Simulation summary

r2SCAN run on low-density amorphous InGaZnO4 (5.53 g/cm³), In atom (bonded to 5 O; 3.28 Å from the defect) at an O vacancy holding one H (charge -1; as H on metal; the missing O was bonded to 2 In and 1 Zn; nearest metals Zn at 1.7 Å, In at 1.7 Å, In at 2.3 Å, Zn at 3.2 Å and In at 3.3 Å) (remark: such values missed their lab check, which had only other elements; a learned potential made the glass; metals trap two of the electrons, and in HSE06 such forms are almost never as stable as charge +1) finished: quadrupole coupling C_Q of ¹¹⁵In = -402 MHz, field-gradient asymmetry η = 0.84
HSE06 on r²SCAN geometries run on amorphous phase of In-Ga-Zn-O with 2:1:3 cation stoichiometry, In atom (bonded to 5 O; 2.67 Å from the defect) at an O vacancy holding two H (charge +2; as one H on metal and a hydroxyl; the missing O was bonded to 1 In and 2 Zn; nearest metals Zn at 1.9 Å, In at 2.2 Å, Zn at 2.4 Å, In at 3.1 Å and Zn at 3.6 Å) (remark: such values missed their lab check, which had only other elements; a learned potential made the glass) finished: quadrupole coupling C_Q of ¹¹⁵In = 205 MHz
HSE06 on r²SCAN geometries run on amorphous phase of In-Ga-Zn-O with 4:2:3 cation stoichiometry, In atom (with a share of the trapped electrons; neighbours O at 2.06, 2.11, 2.22 and 2.36 Å; nearest metal In at 2.72 Å; 3.79 Å from the defect) at interstitial H (charge -1; as a hydroxyl; nearest metals Zn at 2.4 Å, Ga at 2.5 Å, Zn at 3.0 Å, In at 3.2 Å and Ga at 3.3 Å) (remark: such values missed their lab check, which had only other elements; a learned potential made the glass; it may ionize in a larger cell; metals trap two of the electrons, and in HSE06 such forms are almost never as stable as charge +1; includes a lasting rearrangement of the glass) finished: quadrupole coupling C_Q of ¹¹⁵In = -227 MHz, field-gradient asymmetry η = 0.77
HSE06 on r²SCAN geometries run on amorphous phase of In-Ga-Zn-O with 10:1:1 cation stoichiometry, In atom (bonded to 5 O at 2.05 to 2.37 Å), non-defective cell, melt-quench realization 3 (remark: such values missed their lab check, which had only other elements; a learned potential made the glass) finished: quadrupole coupling C_Q of ¹¹⁵In = -141 MHz